Crystal; Symmetry; System; Method; Remark; Result
CrB-type HfNi; -; -; r²SCAN-L; -; "density of states within about 0.2 eV of the Fermi level 0.630 states/eV per atom; mean Fermi velocity 3.332 10⁵ m/s"
MoAlB4; P6/mmm; -; OFR2; -; density of states within about 0.2 eV of the Fermi level 0.384 states/eV per atom
ZrNbVN3; Cm; on the lattice of TaNbVN3; HSE06; -; density of states within about 0.2 eV of the Fermi level 0.409 states/eV per atom
fluorite-type PtAl2; Fm-3m; -3.6% uniaxial strain along [001], other dimensions held; r²SCAN; -; "density of states within about 0.2 eV of the Fermi level 0.369 states/eV per atom; mean Fermi velocity 10.38 10⁵ m/s; energy relative to the unstrained cell 14.05 meV/atom; uniaxial stress, positive in tension -7.551 GPa"
CaZrSb; P4/nmm; -; HSE06; -; density of states within about 0.2 eV of the Fermi level 0.243 states/eV per atom
VZn2Al; P4/mmm; in the NbZn2Al lattice; r²SCAN+SOC; -; "density of states within about 0.2 eV of the Fermi level 0.330 states/eV per atom; mean Fermi velocity 4.529 10⁵ m/s"
Nb4C2SnS; P-6m2; -; TM; -; density of states within about 0.2 eV of the Fermi level 0.427 states/eV per atom
AuSb2; Pnnm; -; GGA-PBEsol; -; density of states within about 0.2 eV of the Fermi level 0.467 states/eV per atom
TiVTaC3; Imm2; -; r²SCAN; -; "density of states within about 0.2 eV of the Fermi level 0.374 states/eV per atom; Drude plasma energy (mean over directions) 5.367 eV; resistivity times mean free path, ρλ (mean over directions) 9.808 10⁻¹⁶ Ω m²"
NbCoNiSi2; I-4m2; -; GGA-PBEsol; -; "density of states within about 0.2 eV of the Fermi level 0.689 states/eV per atom; spin polarisation near the Fermi level 11.23 %; shear modulus (Hill average) 100.3 GPa; Young's modulus (Hill average) 260.4 GPa; elastic constant C11 310.5 GPa; elastic constant C12 165.3 GPa"
ScRhNi2; P4/mmm; in the ScRhPt2 lattice; GGA-PBEsol; -; "density of states within about 0.2 eV of the Fermi level 1.191 states/eV per atom; mean Fermi velocity 2.504 10⁵ m/s; spin polarisation near the Fermi level -30.81 %; largest spin moment on one atom 0.410 μB"
CaAgAl6; P4/mmm; -; AM05; -; density of states within about 0.2 eV of the Fermi level 0.228 states/eV per atom
NbMn4Cd; F-43m; -; LDA; -; "density of states within about 0.2 eV of the Fermi level 1.491 states/eV per atom; spin polarisation near the Fermi level 17.56 %; largest spin moment on one atom 0.227 μB"
cubic TiAl3; -; -; r²SCAN; -; "density of states within about 0.2 eV of the Fermi level 0.552 states/eV per atom; mean Fermi velocity 5.416 10⁵ m/s"
Cu3AsTe4; I-42m; +2% uniaxial deformation along [100], cell otherwise fixed; HISS; -; density of states within about 0.2 eV of the Fermi level 0.093 states/eV per atom
Ta2P3; P-6m2; in the Mo2P3 lattice; r²SCAN; -; density of states within about 0.2 eV of the Fermi level 0.576 states/eV per atom
BaAg3Si; I4mm; -; GGA-PBEsol; -; "density of states within about 0.2 eV of the Fermi level 0.382 states/eV per atom; shear modulus (Hill average) 21.05 GPa; Young's modulus (Hill average) 57.26 GPa; elastic constant C11 124.6 GPa; elastic constant C12 24.24 GPa; elastic constant C13 55.89 GPa"
Mo3Ir; Pm-3n; +1% uniaxial strain parallel to [111]; HSE12; -; "density of states within about 0.2 eV of the Fermi level 0.697 states/eV per atom; energy relative to the unstrained cell 1.274 meV/atom; uniaxial stress, positive in tension 2.557 GPa"
MnFe2Pt3; P4/mmm; -; vdW-DF-C09; not the ground state; "density of states within about 0.2 eV of the Fermi level 0.913 states/eV per atom; spin polarisation near the Fermi level -54.33 %; largest spin moment on one atom 3.670 μB"
SrIrRhS6; P312; -; AM05; -; density of states within about 0.2 eV of the Fermi level 0.548 states/eV per atom
La2ZnSn; Pmm2; -; SOGGA; doubtful: it relaxed to a cell whose proportions differ from the given one's by over 8%; "density of states within about 0.2 eV of the Fermi level 0.438 states/eV per atom; mean Fermi velocity 3.041 10⁵ m/s"
TaAl; P21/m; -; GGA-PBEsol; -; "density of states within about 0.2 eV of the Fermi level 0.492 states/eV per atom; mean Fermi velocity 4.268 10⁵ m/s; shear modulus (Hill average) 62.19 GPa; Young's modulus (Hill average) 165.5 GPa; Poisson's ratio (Hill average) 0.331; longitudinal speed of sound in a polycrystal 4.833 km/s"
Mn3SnGe2; P6/mmm; -; HSE12s; doubtful: it relaxed to a cell whose proportions differ from the given one's by over 8%; "density of states within about 0.2 eV of the Fermi level 0.296 states/eV per atom; spin polarisation near the Fermi level 22.33 %; largest spin moment on one atom 4.426 μB"
NbRh; P4/mmm; -0.8% isotropic strain within the (100) plane; SCAN; -; "density of states within about 0.2 eV of the Fermi level 0.760 states/eV per atom; mean Fermi velocity 6.411 10⁵ m/s; energy relative to the unstrained cell 3.406 meV/atom; mean in-plane stress, positive in tension -3.940 GPa"